compound; case; method; remark; result
interstitial H near the SiO2/Si(001) interface; Δz = 7.1 Å into Si from interface 1, 2 Si bonded in the +1 state, 1 Si in the -1 state; TASK; "one site in one model; a metastable level in HSE06; the same calculation in HSE06 missed its lab check"; Et − Ev (+1/0), Si 0.70 eV
V_O near an interface of HfO2/SiO2/Si(110); 1.0 Å into the amorphous SiO2 from interface 2, the first interface of SiO2 with HfO2, at a site bonded to 2 Hf + 1 Si; HSE06; "one site in one model; a metastable level; includes a wider rearrangement of the stack; this method missed its lab check"; "Et − Ev (+2/+1), Si 0.31 eV; distance of the (+2/+1) trap level below EC of Si 0.81 eV; defect level (+2/+1) above EV of a-SiO2 3.99 eV; (+2/+1) charge transition level below the CBM of amorphous SiO2 3.48 eV; defect level (+2/+1) above EV of a-HfO2 3.17 eV; (+2/+1) charge transition level below the CBM of amorphous HfO2 2.39 eV"
interstitial H near the Si3N4/Si(001) interface; 0.5 Å into Si, measured from interface 1, 1 N bonds (q = +1), 2 Si bonds (q = -1); r2SCAN; "one site in one model; one charge is only metastable; the H stays a proton, with its electrons on the stack's own atoms; the same calculation in HSE06 missed its lab check"; Et − Ev (+1/0), Si 1.33 eV
interstitial H near the Si4O5N2/Si(001) interface; 0.9 Å into Si, measured from interface 1, 1 N bonds (q = +1), 1 Si bonds (q = -1); TASK; "one site in one model; a metastable level in HSE06; a lower state of another sort isn't counted; the same calculation in HSE06 missed its lab check"; Et − Ev (0/-1), Si 0.15 eV